First-principles data

At the r2SCAN+rVV10 level, Au substituting for Ni (site 1 of 2) in Ni3Fe (I4/mmm) (1 in 24) (remark: doubtful: it includes the strain energy of another functional's geometry) shows a substitution energy of 0.71 eV. At the DFT-PBEsol level, the N_C defect in lonsdaleite (C) (site fraction 1/48) shows a substitution energy of 4.24 eV. At the LAK level, the Mo_Ti defect in TiNbC₂ (#166) (site fraction 1/7) (remark: doubtful: it includes the strain energy of another functional's geometry) shows a substitution energy of 2.16 eV. At the PET-MAD-S 1.6+D3(BJ) (machine-learned potential) level, Nb substituting for W in WMoS4 (P-6m2) (1 in 4) shows a substitution energy of -0.96 eV.